{"formula": "α-cristobalite SiO2(101) with 4.9 single silanols per nm²", "case": "C atom (in C10H26MoN3O; bonded to 3 H and N; one of 2 alike) of the adsorbed product of the step O-Mo(NtBu)2(NMe2)* + H2O → O-Mo(NtBu)(NHtBu)(NMe2)(OH)* (earlier: Mo(NtBu)2(NMe2)2 binds at O-H and loses NMe2 as HNMe2), coverage 0.61 per nm²", "xc": "PBEsol ΔSCF on r²SCAN+rVV10 geometries", "remark": "its lab check passed, but had no case like this; the product may have lower forms", "BE(C 1s) relative to E_vac of the surface prior to adsorption (single-line experimental calibration) [eV]": 291.10}
{"formula": "HfO2(-111) (monoclinic, hydroxylated, 2.3 terminal OH + 2.3 bridging OH + 2.3 H2O per nm²)", "case": "C atom (in C4F5; bonded to 2 F and C) of reacted hexafluorobutadiene (split into F (on Hf) and C4F5 (on O)), surface coverage 0.76 nm⁻²", "xc": "HSE06 ΔSCF on r²SCAN+rVV10 geometries", "remark": "its lab check passed, but had no case like this; other products may be lower; less sure, as electrons probably drifted into a level that the hole pulls down", "BE(C 1s) relative to E_vac of the surface prior to adsorption (single-line experimental calibration) [eV]": 294.20}